Simulation summary

When a substrate-free film of 6 cation layers cut parallel to (10-10) from a wurtzite-type ZnO crystal (P63mc) ((2×1) slab cell, clean, 1 In-for-Zn and 1 N-for-O substitutions per 34 Å² surface unit cell, dopants at the slab centre) is calculated with r²SCAN on r²SCAN+rVV10 geometries (remark: not checked against measurements), the solution energy (taking up bixbyite In2O3 and NH3 and giving off wurtzite ZnO and H2O) is 2.174 eV per In and the magnitude of the change in the vacuum-level step ΔE_vac due to doping is 0.01 eV.

We ran one-shot HSE06 on r²SCAN+rVV10 orbitals and geometries on a free-standing (100) film of 6 cation layers cut from polar orthorhombic (Pca21) Hf0.5Zr0.5O2 (polar axis c, Hf and Zr in alternate planes, 1×2 cell, bare, doped with 2 In for Hf and 1 O vacancy per 51 Å² cell, dopants in the outermost cation layer at the face with the lower vacuum level before doping) (remark: not checked against measurements; the doped film is only metastable) and found that its incorporation energy per In dopant from C-type In2O3, with monoclinic HfO2 as by-product is 0.145 eV per In.